| formula | symmetry | case | theory | adsorption energy E_ads of CO calculated using HSE06 with the D4 dispersion correction [eV] |
|---|---|---|---|---|
| La3BeInS7 | P63, #173 | (10-10) face, slab: large | the study of adsorption in HSE06+D4 (starting from r2SCAN's structures) | -0.46 |
| RbUCl6 | R-3, #148 | (11-20) face | the study of adsorption in HSE06+D4 (starting from r2SCAN+rVV10's structures) | -0.05 |
| MgSc2Te4 | Fd-3m | (111) surface | the study of adsorption in HSE06+D4 (starting from r2SCAN+rVV10's structures) | -0.84 |
| diindium pentatelluride(II) | - | (001) face | the study of adsorption in HSE06+D4 (starting from r2SCAN+rVV10's structures) | -0.14 |
| Ba5Rh14B10 | Fmmm, #69 | (111) face | the study of adsorption in HSE06+D4 (starting from r2SCAN's structures) | -2.96 |
| Ag4HgGe2S7 | Cc, #9 | (010) face | the study of adsorption in HSE06+D4 (starting from r2SCAN's structures) | -0.36 |
| Rh2Pd13 | P-1, #2 | (-113) face | the study of adsorption in HSE06+D4 (starting from r2SCAN's structures) | -2.18 |
| InGaS3 | Cmc21, #36 | (010) face | the study of adsorption in HSE06+D4 (starting from r2SCAN+rVV10's structures) | -0.13 |
| copper(I) dicyanamide | Cmcm, #63 | (110) face | the study of adsorption in HSE06+D4 (starting from r2SCAN+rVV10's structures) | -0.29 |
| ordered In0.5Al0.5P | P-4m2, #115 | (112) face | the study of adsorption in HSE06+D4 (starting from r2SCAN's structures) | -0.68 |
| BiSb3Se6 | P21/m, #11 | (10-2) face, slab: large | the study of adsorption in HSE06+D4 (starting from r2SCAN+rVV10's structures) | -0.02 |
| ordered GeSe0.875S0.125 | P-1, #2 | (001) face | the study of adsorption in HSE06+D4 (starting from r2SCAN+rVV10's structures) | -0.15 |
| Sc3MoN4 | P2/c | (10-1) surface | the study of adsorption in HSE06+D4 (starting from r2SCAN's structures) | -1.18 |
| MgZr2N3 | Pnma, #62 | (010) face | the study of adsorption in HSE06+D4 (starting from r2SCAN's structures) | -0.80 |
| K4GeSe4 | P-43n, #218 | (100) face | the study of adsorption in HSE06+D4 (starting from r2SCAN+rVV10's structures) | -0.85 |
| Ti3Nb2MoB4 | Amm2, #38 | (122) face | the study of adsorption in HSE06+D4 (starting from r2SCAN's structures) | -3.188 |